| crystal | space group | case | functional | remark | result |
|---|---|---|---|---|---|
| (10-10) Mo4 Nb3 W2 surface | P-3m1 | 7.8 Å slab | DFT (r2SCAN) | - | surface energy per unit area 3.27 J/m^2 |
| Al8 Cu1 Pt2 Ru1 | P422 | point defect Ga_Pt (next to 8 Al and 2 Cu), substitution level 1/8 | DFT (r2SCAN) | - | lattice parameter a 5.944 Å; unit-cell edge length c 5.355 Å; mean dopant-site bond length (CN = 10) 2.630 Å; change in cell volume per atom 0.099 % |
| Al1 Ga1 Mn4 | - | (100)-oriented film, thickness ≈ 8 Å, indexed as {110} in the underlying tetragonal cell | DFT (PBEsol) | doubtful | magnetization M 0.01 μB per atom |
| Hf4Zr3Ti | Pmn21 | - | DFT (PBEsol) | - | formation energy per atom 0.02 eV atom⁻¹ |
| Ni10Au2InCo3 | Pmmm | - | DFT (PBEsol) | - | cell volume per atom 11.9 A^3/atom |
| ScPd4ZnGa2 | Immm | - | DFT (PBEsol) | - | electronic density of states near the Fermi level (within about 0.4 eV) 0.376 states/eV per atom |
| Hf4Se | I-42d | (100) surface, 16.5 Å film | hybrid DFT (HSE06) | - | WF 3.11 eV |
| Au1 N2 Se1 | P-1 | - | r2SCAN+D3(BJ) | - | incompressibility 11 GPa |